DFT results

| Compound | Symmetry | Functional | Remark | Optical absorption edge at 1 μm⁻¹ (direct transitions only) [eV] | Calculated absorption onset energy minus bandgap [eV] | Optical absorption edge at 10 μm⁻¹ (direct transitions only) [eV] | Linear absorption coefficient (direct transitions, 589 nm) [per μm] | Limiting efficiency of a 0.5-micrometre-thick solar cell based on the direct absorption spectrum [%] |
|---|---|---|---|---|---|---|---|---|
| C13H14O3S | No. 2 | r2SCAN+rVV10 shifted to the HSE06 gap | - | 4.45 | 0.04 | 4.50 | 0.00 | 0.0 |
| RbHCl2 | No. 166 | r2SCAN+rVV10 shifted to the HSE06 gap | - | 6.63 | 0.08 | 7.90 | 0.00 | 0.0 |
| C16H12BF4FeNO2 | No. 2 | r2SCAN+rVV10 shifted to the HSE06 gap | - | 3.95 | 0.19 | 3.99 | 0.00 | 0.1 |
| K2NaDyF6 | No. 87 | r2SCAN shifted to the HSE06 gap | 4f levels left out | 8.86 | 0.01 | 9.68 | 0.00 | 0.0 |
| CsCdAsBr6 | No. 149 | r2SCAN+rVV10 shifted to the HSE06 gap | - | 4.02 | 0.09 | 4.02 | 0.00 | 0.0 |
| SrMgI4 | P2/m | r2SCAN shifted to the HSE06 gap with spin–orbit coupling | - | 3.91 | 0.21 | 4.82 | 0.00 | 0.2 |
| LiAgPbBr4 | Imma | r2SCAN+rVV10 shifted to the HSE06 gap | - | 3.93 | 0.16 | 4.25 | 0.00 | 0.1 |
| CaPdF4 | No. 14 | r2SCAN shifted to the HSE06 gap | - | 3.92 | 0.03 | 4.01 | 0.00 | 0.1 |
| KPtPS4 | No. 140 | r2SCAN+rVV10 shifted to the HSE06 gap | - | 3.48 | 0.68 | 3.63 | 0.00 | 1.3 |
| NaFe2(HPO4)(PO4) | No. 2 | r2SCAN+U shifted to the HSE06 gap | - | 4.36 | 0.62 | 6.67 | 0.00 | 0.0 |
| C2HN3PbS | No. 61 | r2SCAN shifted to the HSE06 gap with spin–orbit coupling | - | 2.77 | 0.00 | 3.44 | 0.00 | 7.4 |
| CsAgDyCl5 | No. 15 | r2SCAN+rVV10 shifted to the HSE06 gap | 4f levels left out | 5.10 | 0.30 | 5.71 | 0.00 | 0.0 |
| sekaninaite (Fe2Al4Si5O18) | - | r2SCAN+U shifted to the HSE06 gap | - | 5.68 | 1.52 | 7.51 | 0.00 | 0.0 |
| CaSnWO6 | No. 163 | r2SCAN shifted to the HSE06 gap | - | 4.36 | 0.23 | 4.68 | 0.00 | 0.0 |
| K2Co(OH)6 | No. 148 | r2SCAN+U shifted to the HSE06 gap | - | 3.74 | 0.24 | 3.86 | 0.00 | 0.6 |
| KHf2(AsO4)3 | No. 167 | r2SCAN shifted to the HSE06 gap | - | 7.00 | 0.71 | 7.24 | 0.00 | 0.0 |
| C16H24CoKO10 | No. 146 | r2SCAN+rVV10 shifted to the HSE06 gap | - | 5.59 | 0.01 | 5.59 | 0.00 | 0.0 |
| Cs4BaP6O18 | No. 159 | r2SCAN shifted to the HSE06 gap | - | 7.91 | 0.92 | 8.69 | 0.00 | 0.0 |
| K3IF8 | No. 139 | r2SCAN shifted to the HSE06 gap | - | 5.62 | 0.13 | 5.62 | 0.00 | 0.0 |
| CaMnSn2Br8 | No. 10 | r2SCAN+U+rVV10 shifted to the HSE06 gap | - | 3.42 | 0.16 | 3.78 | 0.00 | 1.6 |
| C8H18Si2 | No. 14 | r2SCAN+rVV10 shifted to the HSE06 gap | - | 6.33 | 0.05 | 6.40 | 0.00 | 0.0 |
| ZnBeI4 | No. 23 | r2SCAN+rVV10 shifted to the HSE06 gap | - | 4.50 | 0.42 | 4.71 | 0.00 | 0.0 |
| KNaReCl6 | No. 163 | r2SCAN+rVV10 shifted to the HSE06 gap | - | 3.26 | 0.12 | 4.89 | 0.00 | 1.5 |
| Ba2SbO2SBr | P21/m | r2SCAN+rVV10 shifted to the HSE06 gap | - | 3.98 | 0.39 | 4.47 | 0.00 | 0.0 |
| C7H4BClF3KO | No. 14 | r2SCAN+rVV10 shifted to the HSE06 gap | - | 4.26 | 0.05 | 4.73 | 0.00 | 0.0 |
| MnGaAlSe4 | No. 82 | r2SCAN+rVV10 shifted to the HSE06 gap | - | 3.05 | 0.08 | 3.49 | 0.00 | 4.0 |
| Li2AgAsO4 | No. 121 | r2SCAN shifted to the HSE06 gap | - | 4.13 | 0.97 | 5.83 | 0.00 | 0.0 |
| Fe(NH3)2PO4 | No. 14 | r2SCAN+U shifted to the HSE06 gap | - | 3.99 | 0.02 | 4.20 | 0.00 | 0.0 |
| Gd(SeO3)F | No. 2 | r2SCAN shifted to the HSE06 gap | - | 5.85 | 0.12 | 6.35 | 0.00 | 0.0 |
| Sr2SiS4 | No. 62 | r2SCAN+rVV10 shifted to the HSE06 gap | - | 4.39 | 0.24 | 4.99 | 0.00 | 0.0 |
| perovskite InCrO3 | - | r2SCAN+U shifted to the HSE06 gap | - | 3.90 | 0.83 | 4.48 | 0.00 | 0.2 |
| Ba2CmSbO6 | No. 148 | r2SCAN shifted to the HSE06 gap | - | 4.80 | 0.41 | 5.40 | 0.00 | 0.0 |